Simulation summary

Formula & Space group & Theory & Remark & Highest-frequency Γ mode without LO–TO splitting [cm^-1] \\
\hline
orthorhombic PbHgSe$_{2}$ & No. 26 & PET-OMat-S (machine-learned potential) & without LO-TO splitting & 167 \\